Calculated properties

ZnO, complex formed by substitutional gallium on the zinc site and substitutional nitrogen on the oxygen site, charge +1, spin 1/2, about Cs symmetry, nucleus: Zn with 3 O at 1.96 to 1.99 Å and 1 N at 2.00 Å, 2.0 Å from the atom with the most spin, mean of 2 alike / r2SCAN on HSE06 geometries / quadrupole coupling eQVzz/h of ⁶⁷Zn: 9.09 MHz / net spin on the atom (in its Voronoi cell): 0.024 electrons